Calculations on an In atom (bonded to 6 O; 3.55 Å from the defect) at interstitial H (charge -1; as H on metal; nearest metals Zn at 1.6 Å, Ga at 1.7 Å, Zn at 3.0 Å, Zn at 3.2 Å and Ga at 3.3 Å) in non-crystalline InGaZnO₄ with LAK on r2SCAN geometries (remark: such values missed their lab check, which had only other elements; a learned potential made the glass; usually not the lowest form at this charge) yield a C_Q (e²qQ/h) of ¹¹⁵In of 232 MHz.

Calculations on NH3 adsorbed on Rh(111) precovered with 7.0 Cl per nm² (1.01 nm² cell) with RPBE//rev-vdW-DF2 (remark: the same calculation in rev-vdW-DF2 missed its lab check on clean surfaces) yield an adsorbate binding energy (negative = attractive) of -0.52 eV and a weakening of adsorption relative to the clean surface (positive if weaker) of 0.06 eV.

Calculations on the reaction cyclo[C(CH2)CCCHCH]* → CH2C(C)CHCHC* on Sc/Si-terminated ScSi(010) (axes c < a < b) with rev-vdW-DF2 (remark: not checked against measurements) yield a reaction energy relative to isolated adsorbed species, without coadsorbate interactions of 0.51 eV.

With r2SCAN-D4//ωB97X-D3(BJ), we obtain for the product complex of the gas-phase protolysis Cu(iPr-amd) + CH3OH → Cu(CH3O) + HiPr-amd (singlet; HiPr-amd: N,N'-diisopropylacetamidine, iPr-amd: N,N'-diisopropylacetamidinate) (remark: not checked against measurements) an enthalpy minus the summed enthalpies of the isolated reactants, all at 298 K of -168.1 kJ/mol.

Calculations on the Ru interstitial in hexagonal GaN (best-case growth conditions for incorporation, μ_Ru = -0.79 eV with the elemental standard state as zero) with r2SCAN with HSE06 band edges (remark: a lower state may be missing; the defect may not keep this charge in a larger cell; not checked against measurements) yield a formation energy at the VBM for charge state -2 of 16.51 eV.

With r2SCAN, we obtain for an O atom (bonded to 1 In and 3 Zn; 3.46 Å from the defect) at interstitial H (charge +1; as a hydroxyl; nearest metals Zn at 2.5 Å, Zn at 2.6 Å, In at 2.6 Å, In at 2.6 Å and Zn at 2.8 Å) in amorphous In-Zn-O with In:Zn = 1:2 (remark: not checked against measurements; a learned potential made the glass; without the cell's charged background, about 0.2 eV higher per unit of positive charge; with the core hole its sign may differ) an O 1s BE shift (initial state only) vs. mean O BE of the defect-free film of 0.21 eV and an initial-state O 1s core-level binding energy shift relative to the same atom in the defect-free structure of 0.11 eV.

With CCSD(T)//ωB97X-D3(BJ), we obtain for gas-phase dissociative attachment (e + Sb(SiH₃)₃ → SiH₃⁻ + Sb(SiH₃)₂) (remark: not checked against measurements) a thermodynamic energy threshold E_thr at 0 K of 1.12 eV.

Calculations on Ti substituting for Hf adjacent to an O-site vacancy in monoclinic HfO₂ (P2₁/c, #14) (charge 0, spin 1, on the O site with 3 Hf at a mean 2.08 Å, about C1 symmetry, nucleus: Ti with 6 O at 2.04 to 2.26 Å, part of the defect and with the most spin) with HSE06 yield an atomic spin population (Voronoi partitioning) of 1.280 electrons, a site-projected net spin of s character (PAW sphere) of 0.015 electrons, a net p-electron spin within the atom's projector augmented-wave sphere of 0.018 electrons and a d-projected spin magnetization within the atom's PAW sphere of 1.072 electrons.